[PBEsol+D3(BJ)] α-SnCN2H5I3 (Amm2), under uniaxial strain of +3% in the [010] direction: calculated smallest direct gap = 0.732 eV
[CHGNet 0.3.0+D3(BJ) (machine-learned potential)] Ba2YGaTe5 (Cmc21), under uniaxial strain of -3.6% in the [001] direction: energy relative to the unstrained cell = 1.179 meV/atom, uniaxial stress, positive in tension = -0.287 GPa
[LDA] HfW2 (Fd-3m), in the unit cell of HfV2: density of states within about 0.2 eV of the Fermi level = 0.416 states/eV per atom
[r2SCAN+D3(BJ)] Mo4SSe7 (Pm), +1.5% (001) biaxial strain: hole mass (harmonic mean over directions) = 0.808 m_e, energy relative to the unstrained cell = 5.993 meV/atom, mean in-plane stress, positive in tension = 3.293 GPa